Ga₂Rb₂Se₃ (C2/m, monoclinic) was studied in r²SCAN+rVV10, where its electron mass 22° off the [101̄] direction equals 0.27 m_e, its electron effective mass along b equals 0.29 m_e and its electron mass 5° off the [101] direction equals 0.35 m_e.
Within r²SCAN+rVV10, BeLiCsCl₄ (P2₁/m, monoclinic) is found to have an electron effective mass along b of 0.41 m_e, an electron mass 19° off the [101] direction of 0.42 m_e and an electron mass 8° off the [101̄] direction of 0.44 m_e.
Within DFT (r2SCAN), PdYLaSe₃ (P2₁/m, monoclinic) is found to have an effective electron mass at 6° to the a* axis of 0.26 m_e, an electron effective mass along b of 0.35 m_e and an effective electron mass at 6° to the c direction of 1.9 m_e.
Within r²SCAN+rVV10, Tl₂Cs₃Cl₉ (R3̄c, rhombohedral) is found to have an electron effective mass in the ab plane of 0.49 m_e and an effective mass of electrons along the crystallographic c axis of 1.7 m_e.
Hf₂KN₃ (Cmcm, orthorhombic) was studied in DFT (r2SCAN), where its electron effective mass along b equals 0.17 m_e, its effective mass of electrons along the crystallographic c axis equals 0.26 m_e and its electron effective mass along [100] equals 17 m_e.
PuTh₂Ca₃P₆ (C2/m, monoclinic) was studied in r²SCAN+rVV10, where its electron effective mass along [100] equals 2.8 m_e, its electron effective mass along b equals 6.4 m_e and its effective mass of electrons along the ab-plane normal equals 29 m_e.
Th₂Rb₂S₅ (Cmce, orthorhombic) was studied in r²SCAN+rVV10, where its effective mass of electrons along the crystallographic c axis equals 0.54 m_e, its electron effective mass along b equals 0.56 m_e and its electron effective mass along [100] equals 8.1 m_e.
Within r²SCAN+rVV10, β-NaOH·4H₂O is found to have an electron effective mass along b of 0.50 m_e, an electron effective mass along [100] of 0.53 m_e and an effective mass of electrons along the crystallographic c axis of 0.58 m_e.
CrTiAsO6 (P-31c) was studied in r²SCAN+U, where its electron effective mass in the ab plane equals 3.7 m_e and its effective mass of electrons along the crystallographic c axis equals 2.9 m_e.
C₁₃H₂₂O₄ (P1̄, triclinic) was studied in r²SCAN+rVV10, where its electron mass 24° off the [111̄] direction equals 1.5 m_e, its electron mass 12° off the [11̄0] direction equals 2.4 m_e and its electron mass 12° off the [111] direction equals 11 m_e.
Within r²SCAN+rVV10, C16H28Cl2F6P2Pd (P-1) is found to have an effective mass of electrons along the crystallographic c axis of 5.0 m_e.
UY₂Cs₂Te₆ (C2/m, monoclinic) was studied in r²SCAN+rVV10, where its electron effective mass along [100] equals 3.2 m_e and its electron effective mass along b equals 3.9 m_e.
Within DFT (r2SCAN), Ti₂Pu₂O₇ (C2/m, monoclinic) is found to have an electron mass 10° off the [101] direction of 3.9 m_e, an electron effective mass along b of 6.7 m_e and an electron mass 8° off the [101̄] direction of 22 m_e.
Within DFT (r2SCAN), Al₂CaGeO₆ (C2/c, monoclinic) is found to have an effective electron mass at 5° to the ab-plane normal of 0.45 m_e, an electron effective mass along b of 0.49 m_e and a me* at 5° from a of 0.50 m_e.
Within r²SCAN+rVV10, C₁₃H₁₀BrClN₂PdS (P1̄, triclinic) is found to have an electron mass 27° off the [101̄] direction of 9.4 m_e and an electron mass 11° off the [11̄1] direction of 30 m_e.
Within r²SCAN+rVV10, In2P2S6 (Pc) is found to have an effective electron mass at 12° to the a* axis of 0.95 m_e, an effective electron mass at 12° to the c direction of 2.3 m_e and an electron effective mass along b of 2.4 m_e.
GaLiNa₂Br₄ (Imma, orthorhombic) was studied in r²SCAN+rVV10, where its electron effective mass along b equals 0.42 m_e, its electron effective mass along [100] equals 0.86 m_e and its effective mass of electrons along the crystallographic c axis equals 0.89 m_e.
Dy₂GeTaN₅ (Cmc2₁, orthorhombic) was studied in DFT (r2SCAN), where its electron effective mass along [100] equals 0.19 m_e, its effective mass of electrons along the crystallographic c axis equals 0.72 m_e and its electron effective mass along b equals 1.1 m_e.
Within r²SCAN+rVV10, CuC₄N₁₀H₁₀Cl₂ (P1̄, triclinic) is found to have an electron mass 14° off the [11̄1] direction of 14 m_e and an electron mass 8° off the [11̄1̄] direction of 20 m_e.
Within r²SCAN+rVV10, C₉H₁₇B₉FeO₂ (P1̄, triclinic) is found to have an electron effective mass m* along a direction tilted 13° from the reciprocal axis b* of 7.0 m_e, a me* at 6° from a of 16 m_e and an effective electron mass at 12° to the ab-plane normal of 43 m_e.
Within r²SCAN+rVV10, BiCeTl₂S₄ (P2/m, monoclinic) is found to have an electron effective mass along b of 0.26 m_e, a [101]-direction electron mass of 0.26 m_e and an electron mass 6° off the [101̄] direction of 1.1 m_e.
Cs2NaAs (P63/mmc) was studied in r²SCAN+rVV10, where its electron effective mass in the ab plane equals 0.18 m_e and its effective mass of electrons along the crystallographic c axis equals 0.26 m_e.
Within r²SCAN+rVV10, C₉H₄Br₃N (P2₁/c, monoclinic) is found to have an electron effective mass along [100] of 3.2 m_e.
Within r²SCAN+rVV10, Y2Ag2Te3Se (Cm) is found to have an effective mass of electrons along the crystallographic c axis of 0.41 m_e, an electron effective mass along b of 0.60 m_e and an electron effective mass along [100] of 3.1 m_e.